Simulation summary

trigonal zirconium tungstate
functional: r²SCAN
net magnetization: 0.00 Bohr magnetons per atom

Ca2MgMoH6 (Fm-3m)
functional: r²SCAN
net magnetization: 0.00 Bohr magnetons per atom

BaCuZn12 (Fm-3c)
functional: r²SCAN
net magnetization: 0.00 Bohr magnetons per atom

Ca9Pd (R-3, rhombohedral)
functional: r²SCAN
net magnetization: 0.00 Bohr magnetons per atom

Mg7Ge2Bi2 (P-4m2, tetragonal)
functional: HSE
net magnetization: 0.00 Bohr magnetons per atom

SrHgSiS4 (Pnn2, orthorhombic)
functional: r2SCAN+rVV10
net magnetization: 0.00 Bohr magnetons per atom

FeCo3Be4 (Im-3m)
functional: r²SCAN
net magnetization: 0.48 Bohr magnetons per atom

Tl2GaTi(AsO4)3 (P213)
functional: r²SCAN
net magnetization: 0.00 Bohr magnetons per atom

Li2Zr3Pt2AuIn3 (I-4m2, tetragonal)
functional: HSEsol
net magnetization: 0.00 Bohr magnetons per atom

LaMgTaO5 (P4/nmm, tetragonal)
functional: r²SCAN
net magnetization: 0.00 Bohr magnetons per atom

Hf2OsRh (P4/mmm, tetragonal)
functional: r²SCAN
net magnetization: 0.00 Bohr magnetons per atom

LiWRuRh (F-43m, cubic)
functional: HSE
net magnetization: 0.00 Bohr magnetons per atom

NiScO3 (P21/c, monoclinic)
functional: r2SCAN+U
net magnetization: 0.20 Bohr magnetons per atom

V2CrGa (F-43m)
functional: r²SCAN
net magnetization: 0.25 Bohr magnetons per atom

Ti2CBr2 (P-3m1, trigonal)
functional: r2SCAN+D4
net magnetization: 0.00 Bohr magnetons per atom

V2CoNi4 (C2/m)
functional: r²SCAN
remark: the magnetic order is undecided
net magnetization: 0.18 Bohr magnetons per atom